Calculated properties

We ran DFT-PBEsol on Li2IrIn in F-43m and found that its ωln is 11.5 meV and its product λ⟨ω²⟩ of EPC constant and mean square phonon frequency is 120 meV².

When LaRh4Al6 in P-6m2 is calculated with DFT-PBEsol, the ωln is 14.1 meV, the London magnetic penetration depth of the defect-free crystal is 56 nm, the clean-limit coherence length is 1862 nm and the product λ⟨ω²⟩ of EPC constant and mean square phonon frequency is 152 meV².

When CaRhN in P42/mmc is calculated with DFT-PBEsol, the ωln is 11.9 meV, the London magnetic penetration depth of the defect-free crystal is 48 nm, the clean-limit coherence length is 217 nm, the relative spread of the superconducting gap Δk across the Fermi surface is 161 % and the product λ⟨ω²⟩ of EPC constant and mean square phonon frequency is 609 meV².

When In3Pb in R-3m is calculated with DFT-PBEsol, the ωln is 4.4 meV, the London magnetic penetration depth of the defect-free crystal is 34 nm, the clean-limit coherence length is 161 nm, the relative spread of the superconducting gap Δk across the Fermi surface is 27 % and the product λ⟨ω²⟩ of EPC constant and mean square phonon frequency is 50 meV².

We ran DFT-r2SCAN on NaCuH3 in I4/mmm and found that its ωln is 83.4 meV, its defect-free London length λL with the r2SCAN functional is 51 nm, its clean-limit coherence length (r2SCAN) is 166 nm, its r2SCAN superconducting gap anisotropy on the Fermi surface is 31 % and its r2SCAN product λ⟨ω²⟩ of EPC constant and mean square phonon frequency is 4979 meV².

We ran DFT-PBEsol on SrAu2Ge2 in I4/mmm and found that its ωln is 5.2 meV, its London magnetic penetration depth of the defect-free crystal is 46 nm, its clean-limit coherence length is 480 nm, its relative spread of the superconducting gap Δk across the Fermi surface is 49 % and its product λ⟨ω²⟩ of EPC constant and mean square phonon frequency is 75 meV².

When CaAcRh4 in F-43m is calculated with DFT-PBEsol, the ωln is 13.1 meV, the London magnetic penetration depth of the defect-free crystal is 59 nm, the clean-limit coherence length is 426 nm and the product λ⟨ω²⟩ of EPC constant and mean square phonon frequency is 102 meV².

When Ti2Cu2SiP in Pmc21 is calculated with DFT-r2SCAN, the ωln is 25.2 meV and the r2SCAN product λ⟨ω²⟩ of EPC constant and mean square phonon frequency is 252 meV².

We ran DFT-PBEsol on Th2Ge in I4/mcm and found that its ωln is 10.3 meV and its product λ⟨ω²⟩ of EPC constant and mean square phonon frequency is 42 meV².

We ran DFT-PBEsol on L12 YAl3 in Pm-3m and found that its ωln is 24.0 meV and its product λ⟨ω²⟩ of EPC constant and mean square phonon frequency is 179 meV².

When La2RhIn8 in P4/mmm is calculated with DFT-PBEsol, the ωln is 10.6 meV and the product λ⟨ω²⟩ of EPC constant and mean square phonon frequency is 48 meV².

When Zr2Mo3Al in P63/mmc is calculated with DFT-r2SCAN, the ωln is 18.2 meV, the defect-free London length λL with the r2SCAN functional is 53 nm, the clean-limit coherence length (r2SCAN) is 154 nm, the r2SCAN superconducting gap anisotropy on the Fermi surface is 75 % and the r2SCAN product λ⟨ω²⟩ of EPC constant and mean square phonon frequency is 234 meV².

When Sc2TcIn in P4/mmm is calculated with DFT-PBEsol, the ωln is 12.7 meV, the London magnetic penetration depth of the defect-free crystal is 53 nm, the clean-limit coherence length is 96 nm, the relative spread of the superconducting gap Δk across the Fermi surface is 65 % and the product λ⟨ω²⟩ of EPC constant and mean square phonon frequency is 199 meV².

When cubic PdSe2 is calculated with DFT-PBEsol, the ωln is 12.7 meV, the London magnetic penetration depth of the defect-free crystal is 78 nm, the clean-limit coherence length is 34 nm, the relative spread of the superconducting gap Δk across the Fermi surface is 46 % and the product λ⟨ω²⟩ of EPC constant and mean square phonon frequency is 219 meV².

When LaAu in Cmcm is calculated with DFT-PBEsol, the ωln is 7.6 meV and the product λ⟨ω²⟩ of EPC constant and mean square phonon frequency is 32 meV².

When Zr3InH in Pm-3m is calculated with DFT-PBEsol, the ωln is 15.9 meV, the London magnetic penetration depth of the defect-free crystal is 64 nm, the clean-limit coherence length is 109 nm, the relative spread of the superconducting gap Δk across the Fermi surface is 25 % and the product λ⟨ω²⟩ of EPC constant and mean square phonon frequency is 316 meV².